| crystal | system | theory | remark | result |
|---|---|---|---|---|
| scandium–silver neutral-atom pair in isolation | spin-polarized (unrestricted), lowest state found | scalar-relativistic r2SCAN | - | ⟨S²⟩ at 1.2 Å 2.02; ⟨S²⟩ at 1.3 Å 2.02; ⟨S²⟩ at 1.4 Å 2.02; ⟨S²⟩ at 1.5 Å 2.01; ⟨S²⟩ at 1.6 Å 2.01; ⟨S²⟩ at 1.8 Å 2.01 |
| aqueous conversion of [Te(OH)3(H2O)2]⁺ (distorted square pyramidal, singlet) to [Te(OH)3(H2O)3]⁺ (octahedral, singlet) | equation balanced using liquid H2O | ωB97M-V/SMD//B3LYP-D4 with no outer waters | not checked against measurements | standard free energy change ΔG° at 25 °C 5.6 kJ mol⁻¹ |